First-principles data

formula, system, method, remark, zirconium 3d5/2 core-electron binding energy shift (ΔCEBE) from the same level in the substrate [eV]
bare m-ZrO2(-111) surface, "surface Zr atom (bonded to 6 O, and to O of the adsorbate; 1.1 Å below the adsorbate-free surface's top heavy atom) beside intact adsorbed N2O, θ = 0.75 nm⁻²", HSE06 ΔSCF on r2SCAN+rVV10 geometries, "its lab check passed, but had no case like this; less sure for a transition metal in a compound", 0.24